Simulation summary

When the (001) facet of barite (barium sulfate) (O termination above O and Ba, from the bulk band edges) is calculated with r²SCAN, the EA is 0.24 eV.
We ran HSE06 on a (110)-oriented chalcopyrite BeGeAs2 surface (As termination above BeGe, from the bulk band edges) and found that its EA is 4.07 eV.